Task: estimate the DFT (r2SCAN) result for the (110) surface of HfNb2CN2 in I4mm (6.7 Å film).
Answer: surface formation energy 1.61 J/m^2

Task: estimate the DFT (r2SCAN) result for the (110) surface plane of PdPtFe2 in P4/mmm (7.6 Å thick) (remark: doubtful: it includes the strain energy of another functional's geometry).
Answer: surface formation energy 2.11 J/m^2

Task: estimate the hybrid DFT (HSE06) result for the (100) surface of Ti3Sn2N5 in C2/m (5.0 Å film) (remark: doubtful: it includes the strain energy of another functional's geometry).
Answer: surface formation energy -0.09 J/m^2

Q: What does DFT (LDA) give for the (010) surface plane of AlGa2BAs4 in Cm (9.6 Å thick) (remark: doubtful: it includes the strain energy of another functional's geometry)?
A: The surface formation energy is 0.77 J/m^2.

Task: estimate the DFT (LDA) result for the (100) surface plane of Rh2YB2C in I4/mmm (9.4 Å thick) (remark: doubtful: it includes the strain energy of another functional's geometry).
Answer: surface formation energy 2.29 J/m^2

Q: What does DFT (r2SCAN) give for the (100) surface plane of Cu8Se in I4/mmm (15.6 Å thick)?
A: The surface formation energy is 1.05 J/m^2.

Task: estimate the DFT-PBEsol result for the (100) surface of La2Ni2Zn in Immm (4.3 Å film).
Answer: surface formation energy 1.06 J/m^2

Task: estimate the MACE-MPA-0 (machine-learned potential) result for the (10-10) surface plane of Ti2ZrHf6 in P6/mmm (8.4 Å thick).
Answer: surface formation energy 1.95 J/m^2

Task: estimate the hybrid DFT (HSE06) result for the (110) surface plane of Cu2LaF6 in C2/m (3.7 Å thick) (remark: doubtful: it includes the strain energy of another functional's geometry).
Answer: surface formation energy 0.24 J/m^2

Q: What does DFT (r2SCAN) give for the (010) surface plane of Au3Sb2 in Ibam (11.3 Å thick)?
A: The surface formation energy is 0.42 J/m^2.

Task: estimate the DFT-PBEsol result for the (001) surface plane of Bi4Pt2Rh in C2/m (6.1 Å thick).
Answer: surface formation energy 0.94 J/m^2

Q: What does vdW-DF3-opt1 give for the (11-20) surface of SrMg2Pt in R3m (6.9 Å film) (remark: doubtful: it includes the strain energy of another functional's geometry)?
A: The surface formation energy is 0.80 J/m^2.

Q: What does DFT-PBEsol give for the (100) surface plane of ordered Mg0.2Cd0.8Se in I-4 (9.6 Å thick)?
A: The surface formation energy is 0.65 J/m^2.

Task: estimate the DFT (LDA) result for the (110) surface plane of SnCa3Se4 in P4/mmm (11.8 Å thick) (remark: doubtful: it includes the strain energy of another functional's geometry).
Answer: surface formation energy 0.52 J/m^2

Q: What does hybrid DFT (HSE06) give for the (10-10) surface plane of Au2V4CN in P-3m1 (7.6 Å thick) (remark: doubtful: it includes the strain energy of another functional's geometry)?
A: The surface formation energy is 2.44 J/m^2.

Q: What does r2SCAN+SOC give for the (11-20) surface plane of CuScSe2 in P3m1 (15.5 Å thick) (remark: doubtful: it includes the strain energy of another functional's geometry)?
A: The surface formation energy is 0.59 J/m^2.